DFT results

aluminum nitride (AlN), point defect Sn(Al), charge 0, spin 1/2, about Cs symmetry, nucleus: Al with 4 N at 1.89 to 1.90 Å, 5.22 Å from the atom with the most spin by PBEsol on HSE06 geometries (remark: this charge is never the stable one) => e²qQ/h of ²⁷Al 1.76 MHz, net spin within the atom's Voronoi cell 0.003 electrons
α-aluminum oxide [R-3c, rhombohedral], (C(Al)–Y(Al)) defect complex, charge +2, spin 1/2, about C1 symmetry, nucleus: Al with 6 O at 1.82 to 2.00 Å, 1.82 Å from the atom with the most spin by PBEsol on HSE06 geometries => e²qQ/h of ²⁷Al -5.02 MHz, net spin within the atom's Voronoi cell -0.002 electrons
orthorhombic disilicon dinitride oxide (Si2N2O) [Cmc21, orthorhombic], (Al(Si)–Al(Si)) defect complex, charge -1, spin 1/2, about C1 symmetry, nucleus: Al with 1 O at 1.70 Å and 3 N at 1.81 to 1.87 Å, part of the defect, 1.87 Å from the atom with the most spin by r2SCAN on HSE06 geometries => e²qQ/h of ²⁷Al 6.04 MHz, net spin within the atom's Voronoi cell -0.004 electrons
orthorhombic hafnia (HfO2) [Pca21, orthorhombic], (Al(Hf)–N(O)) defect complex, charge +3, spin 1/2, on the O site with 3 Hf at a mean 2.10 Å, about C1 symmetry, nucleus: Al with 4 O at 1.79 to 1.89 Å, 1 N at 1.95 Å and 2 Hf at 2.89 to 2.91 Å, part of the defect, 1.95 Å from the atom with the most spin by PBEsol on HSE06 geometries (remark: the electron may be partly the host's own) => e²qQ/h of ²⁷Al 12.5 MHz, net spin within the atom's Voronoi cell 0.018 electrons